Calculated properties

According to r2SCAN+rVV10, a full inhibitor layer of acetylacetone (enol) (bound by Hacac + H* → C5H7O2* + H2) on Si(100)-(2×1), with one H on each dimer atom (1.18 nm² cell, 3.4 molecules per nm²) (remark: this layer may not form) has a mean oxygen-silicon bond length to the surface of 1.76 Å, a mean qB of the largest adsorbed fragment of each molecule of -0.91 e and a change in the cell's dipole moment from the uninhibited surface (positive if its positive end points outward) of 0.92 e Å. According to r2SCAN+rVV10, a full inhibitor layer of phenylphosphonic acid (bound by PhPO3H2 + OH* → PC6H6O3* + H2O) on methylated a-SiO2 representing SiOCH, with surface densities of 2.8 nm⁻² for Si-CH3 and 1.4 nm⁻² for OH (1.45 nm² cell, 0.7 molecules per nm²) (remark: another form might fill its gaps; one patch of a glass that a learned potential made; the slab may have a lower form; this layer may not form) has a mean oxygen-silicon bond length to the surface of 1.65 Å, a mean qB of the largest adsorbed fragment of each molecule of -0.83 e and a change in the cell's dipole moment from the uninhibited surface (positive if its positive end points outward) of 0.39 e Å. At the r2SCAN+rVV10 level, a full inhibitor layer of methanesulfonic acid (bound by MeSO3H + NH2* → CH3SO3* + NH3) on non-crystalline Si3N4 with 4.3 surface NH2 and 4.3 surface NH per square nanometer (1.16 nm² cell, 3.4 molecules per nm²) (remark: one patch of a glass that a learned potential made; the slab has a lower form) shows a mean oxygen-silicon bond length to the surface of 1.69 Å, a mean qB of the largest adsorbed fragment of each molecule of -0.88 e and a change in the cell's dipole moment from the uninhibited surface (positive if its positive end points outward) of -0.74 e Å.